r2SCAN+D3(BJ)-ATM predicts that TaBiCs4Cl12 (space group R-3m) has a theoretical VBM–CBM gap of 1.03 eV.

HSE06 predicts that Cs2SiF6 (space group Fm-3m) has a theoretical direct band gap of 9.425 eV.

PBE predicts that VSnH3 (space group Cmcm) has a crystal density of 5.700 g/cm^3, a mean nearest-neighbour distance of 1.789 Å, a lattice parameter along the a axis of 3.368 Å, a lattice parameter b of 10.18 Å, a lattice parameter c of 5.871 Å and an average nearest-neighbor distance at the 8-coordinate Sn site of 2.460 Å.

PBE predicts that CuK2Sb (space group Cmcm) (-2% biaxial strain in the (001) plane) has a CBM effective mass of 0.43 mₑ.

GW (G0W0 from PBE) predicts that ordered Ga0.5Al1.5S3 (space group R3) has a theoretical direct band gap of 3.137 eV.

HSEsol gives MnRb2F6 (space group Fm-3m) (-1.6% biaxial strain in the (111) plane) a largest single-site spin moment (m_max) of 2.893 μB.

GFN1-xTB (tight binding) gives GaTi3N4 (space group Pm-3m) a G_VRH of 110.9 GPa, a VRH-averaged elastic modulus E of 283.8 GPa, an elastic stiffness coefficient c11 of 384.2 GPa, an elastic stiffness coefficient c12 of 129.8 GPa and an elastic stiffness coefficient c44 of 101.2 GPa.

PBEsol predicts that WNbAs2P2 (space group Cm) (-1.5% uniaxial strain along [001]) has a N(E) within ~0.2 eV of EF of 0.452 states/eV per atom, a strain energy of 2.471 meV atom⁻¹ and an axial stress under uniaxial loading (tensile positive) of -3.156 GPa.

SevenNet-l3i5 (machine-learned potential) predicts that Ni2PdHfGe2 (space group P4mm) (+1.2% shear strain between [100] and [001]) has a strain energy of -0.081 meV atom⁻¹ and a shear stress of -0.123 GPa.

PBE+D3(BJ) predicts that TaSSe (space group P-6m2) has an E_form of -0.98 eV atom⁻¹.

SevenNet-0 (machine-learned potential) predicts that BiTiBaNaO6 (space group F-43m) has an E_form of -2.09 eV atom⁻¹.

rev-vdW-DF2 predicts that AlSbNP (space group P3m1) has a mean atomic volume of 19.5 A^3/atom.

GFN1-xTB (tight binding) predicts that 4H-Ge has a G_VRH of 31.92 GPa, a VRH-averaged elastic modulus E of 83.10 GPa, a ΔE relative to P43212 of -155.2 meV atom⁻¹, a Poisson's ratio (Hill) of 0.302, an empirically estimated Vickers hardness of 4.820 GPa and a longitudinal sound speed in the polycrystalline material of 4.764 km/s. Experimentally, Ge (Fd-3m) has a shear modulus of 54.8 GPa, a Young's modulus of 128 GPa, a Poisson's ratio of 0.28, a microindentation hardness of 800 kgf/mm², or 7.85 GPa (single crystal) and a longitudinal speed of sound of 5400 m/s.

SevenNet-l3i5 (machine-learned potential) predicts that CsKHCl (space group P4mm) (+2.4% uniaxial strain along [001]) has a strain energy of 0.975 meV atom⁻¹ and an axial stress under uniaxial loading (tensile positive) of 0.340 GPa.

PBE predicts that Ge3Si (space group P-4m2) has a softest optical mode frequency at q = 0 (negative if unstable) of 85.28 cm-1.

PBEsol gives an isolated sheet of PtSe2 (+0.5% uniaxial strain in its plane, at right angles to a shortest lattice vector) (remark: doubtful) a CBM effective mass of 0.28 mₑ.